DFT results

| formula | case | theory | remark | result |
|---|---|---|---|---|
| SiO$_2$ layer on the (111) surface of silicon | Si dangling bond (backed by three Si, a centre of the Pb family) (charge 0; spin moment 1 μB; 1.1 Å into the Si from the interface; nearest its centre are Si at 0.0 Å, Si at 2.3 Å and Si at 2.3 Å) in a stack | PBEsol on HSE06 geometries | atoms' shifts narrowly missed their lab check; one small model of the interface | mean defect-induced chemical shift of the silicon 2p binding energy (initial state, 2 atoms at 3.8 Å from the defect centre) 0.00 eV; mean defect-induced chemical shift of the silicon 2p binding energy (initial state, 4 atoms at 3.9 Å from the defect centre) 0.00 eV; defect-induced O 1s BE shift in the initial-state approximation (one atom, 3.9 Å from the defect center) -0.02 eV |
| Si$_3$N$_4$/Al$_{0.25}$Ga$_{0.75}$N structure with polar interfaces | N vacancy (charge -1; 0.8 Å into the Al0.25Ga0.75N from the interface at the N face (000-1) of Al0.25Ga0.75N; nearest its centre are Si at 1.6 Å, Ga at 1.8 Å and Ga at 1.8 Å) in a stack | PBEsol on HSE06 geometries | atoms' shifts narrowly missed their lab check; one small model of the interface | defect-induced Si 2p BE shift in the initial-state approximation (one atom, 1.6 Å from the defect center) -0.44 eV; mean defect-induced chemical shift of the gallium 2p binding energy (initial state, 2 atoms at 1.8 Å from the defect centre) -0.41 eV; defect-induced Ga 2p BE shift in the initial-state approximation (one atom, 1.9 Å from the defect center) -0.56 eV; initial-state ΔBE(N 1s) due to the defect (single atom, lower ΔBE of 2 site types 2.7 Å from defect center) -0.39 eV; defect-induced initial-state N 1s binding-energy shift for one atom 2.7 Å from the defect center (higher-valued of 2 site types at that distance) -0.11 eV; defect-induced N 1s BE shift in the initial-state approximation (one atom, 2.9 Å from the defect center) -0.22 eV |
| HfO$_2$-on-SiO$_2$ dielectric stack on the (001) surface of silicon | Si dangling bond (backed by two Si and one O) with added F (charge 0; 0.1 Å into the amorphous SiO2 from the Si/SiO2 interface at the channel's lower face; nearest its centre are F at 0.8 Å, Si at 0.8 Å and O at 2.0 Å) in a stack | PBEsol on HSE06 geometries | atoms' shifts narrowly missed their lab check; one small model of the interface | defect-induced Si 2p BE shift in the initial-state approximation (one atom, 3.9 Å from the defect center) 0.02 eV; defect-induced O 1s BE shift in the initial-state approximation (one atom, 4.0 Å from the defect center) -0.01 eV; mean defect-induced chemical shift of the silicon 2p binding energy (initial state, 2 atoms at 4.1 Å from the defect centre) 0.02 eV; defect-induced O 1s BE shift in the initial-state approximation (one atom, 4.1 Å from the defect center) 0.01 eV; defect-induced Si 2p BE shift in the initial-state approximation (one atom, 4.2 Å from the defect center) 0.01 eV; initial-state ΔBE(Si 2p) due to the defect (single atom, lower ΔBE of 2 site types 4.3 Å from defect center) -0.05 eV |
| amorphous Al2O3 on amorphous SiO2 | interstitial H (charge +1; 3.3 Å into the amorphous SiO2 from the interface; nearest its centre are H at 0.0 Å, O at 1.0 Å and Si at 2.3 Å) in a stack | PBEsol on HSE06 geometries | atoms' shifts narrowly missed their lab check; one small model of the interface | defect-induced Si 2p BE shift in the initial-state approximation (one atom, 3.4 Å from the defect center) 0.86 eV; defect-induced O 1s BE shift in the initial-state approximation (one atom, 3.6 Å from the defect center) 0.75 eV; defect-induced O 1s BE shift in the initial-state approximation (one atom, 3.7 Å from the defect center) 0.61 eV; defect-induced Si 2p BE shift in the initial-state approximation (one atom, 3.9 Å from the defect center) 0.62 eV |
| Si$_4$O$_5$N$_2$ layer on the (001) surface of silicon | Si dangling bond (backed by three Si, a centre of the Pb family) with added OH (charge 0; 0.7 Å into the Si from the interface; nearest its centre are O at 0.5 Å, H at 1.0 Å and Si at 1.3 Å) in a stack | PBEsol on HSE06 geometries | atoms' shifts narrowly missed their lab check; one small model of the interface | defect-induced Si 2p BE shift in the initial-state approximation (one atom, 3.5 Å from the defect center) 0.11 eV; mean defect-induced chemical shift of the silicon 2p binding energy (initial state, 2 atoms at 3.6 Å from the defect centre) 0.00 eV; defect-induced Si 2p BE shift in the initial-state approximation (one atom, 3.7 Å from the defect center) 0.02 eV; initial-state ΔBE(N 1s) due to the defect (single atom, lower ΔBE of 2 site types 4.0 Å from defect center) 0.01 eV; defect-induced initial-state N 1s binding-energy shift for one atom 4.0 Å from the defect center (higher-valued of 2 site types at that distance) 0.09 eV; defect-induced Si 2p BE shift in the initial-state approximation (one atom, 4.2 Å from the defect center) 0.02 eV |
| layer of (100)-oriented o-Hf$_{0.5}$Zr$_{0.5}$O$_2$ with an amorphous SiO$_2$ underlayer | O vacancy with added F (charge +1; 0.4 Å into the orthorhombic Hf0.5Zr0.5O2 from the interface; nearest its centre are F at 0.0 Å, Zr at 2.1 Å and Hf at 2.1 Å) in a stack | PBEsol on HSE06 geometries | atoms' shifts narrowly missed their lab check; one small model of the interface; the alloy is an ordered stand-in | defect-induced Si 2p BE shift in the initial-state approximation (one atom, 2.8 Å from the defect center) 0.41 eV; defect-induced O 1s BE shift in the initial-state approximation (one atom, 2.8 Å from the defect center) 0.40 eV; defect-induced O 1s BE shift in the initial-state approximation (one atom, 2.9 Å from the defect center) 0.25 eV; defect-induced O 1s BE shift in the initial-state approximation (one atom, 3.1 Å from the defect center) 0.20 eV; initial-state ΔBE(O 1s) due to the defect (single atom, lower ΔBE of 2 site types 3.2 Å from defect center) 0.22 eV; defect-induced initial-state O 1s binding-energy shift for one atom 3.2 Å from the defect center (higher-valued of 2 site types at that distance) 0.43 eV |
| nitrided 4H-SiC/SiO$_2$ stack with (0001) and (000-1) interfaces | O vacancy (charge +1; spin moment 1 μB; 2.0 Å into the amorphous SiO2 from the interface at the Si face (0001) of 4H-SiC; nearest its centre are O at 1.6 Å, Si at 1.9 Å and C at 2.2 Å) in a stack | PBEsol on HSE06 geometries | atoms' shifts narrowly missed their lab check; one small model of the interface; atoms move off their sites; the carrier is trapped on other atoms nearby | defect-induced Si 2p BE shift in the initial-state approximation (one atom, 2.9 Å from the defect center) 0.45 eV; defect-induced O 1s BE shift in the initial-state approximation (one atom, 3.0 Å from the defect center) 0.83 eV; defect-induced Si 2p BE shift in the initial-state approximation (one atom, 3.0 Å from the defect center) 0.89 eV; defect-induced N 1s BE shift in the initial-state approximation (one atom, 3.2 Å from the defect center) -0.26 eV; defect-induced O 1s BE shift in the initial-state approximation (one atom, 3.3 Å from the defect center) 0.29 eV; defect-induced O 1s BE shift in the initial-state approximation (one atom, 3.4 Å from the defect center) 1.03 eV |
| Si2N2O on Si(001) | O vacancy (charge 0; 2.8 Å into the amorphous Si2N2O from the interface; nearest its centre are Si at 1.3 Å, Si at 1.4 Å and O at 2.3 Å) in a stack | PBEsol on HSE06 geometries | atoms' shifts narrowly missed their lab check; one small model of the interface | defect-induced Si 2p BE shift in the initial-state approximation (one atom, 1.3 Å from the defect center) -0.05 eV; defect-induced Si 2p BE shift in the initial-state approximation (one atom, 1.4 Å from the defect center) 0.05 eV; defect-induced O 1s BE shift in the initial-state approximation (one atom, 2.3 Å from the defect center) 0.00 eV; defect-induced O 1s BE shift in the initial-state approximation (one atom, 2.4 Å from the defect center) 0.14 eV; defect-induced N 1s BE shift in the initial-state approximation (one atom, 2.5 Å from the defect center) 0.18 eV; defect-induced O 1s BE shift in the initial-state approximation (one atom, 2.6 Å from the defect center) -0.09 eV |
| ZrO2/SiO2 on Si(001) | Si dangling bond (backed by two Si and one O) (charge +1; 1.0 Å into the Si from the Si/SiO2 interface at the channel's lower face; nearest its centre are Si at 0.0 Å, O at 1.6 Å and Si at 2.3 Å) in a stack | PBEsol on HSE06 geometries | atoms' shifts narrowly missed their lab check; one small model of the interface | defect-induced Si 2p BE shift in the initial-state approximation (one atom, 3.7 Å from the defect center) 0.29 eV; mean defect-induced chemical shift of the silicon 2p binding energy (initial state, 2 atoms at 3.8 Å from the defect centre) 0.29 eV; defect-induced Si 2p BE shift in the initial-state approximation (one atom, 3.9 Å from the defect center) 0.29 eV; initial-state ΔBE(Si 2p) due to the defect (single atom, lower ΔBE of 2 site types 4.0 Å from defect center) 0.26 eV; defect-induced initial-state Si 2p binding-energy shift for one atom 4.0 Å from the defect center (higher-valued of 2 site types at that distance) 0.34 eV; defect-induced O 1s BE shift in the initial-state approximation (one atom, 4.1 Å from the defect center) 0.24 eV |